r2SCAN+rVV10 predicts that a freestanding Hf0.5Zr0.5O2 membrane with (100) faces and 7 cation layers, derived from the antipolar orthorhombic Pbca polymorph (indexed on a 10.0 × 5.2 × 5.1 Å cell, Hf and Zr in alternate planes, bare) (remark: not checked against measurements) has a surface stress along the 5.06 Å cell edge (tensile positive) of 0.37 N/m, a surface stress perpendicular to the 5.06 Å cell edge (tensile positive) of 2.79 N/m and a shear surface stress abs(f_12) (axis 1 along the 5.06 Å lattice vector) of 3.98 N/m.